HfAu2In (Fm-3m) by PBEsol => bulk elastic modulus 149 GPa
Li2AuIn (#216) by LDA => theoretical bandgap 0.00 eV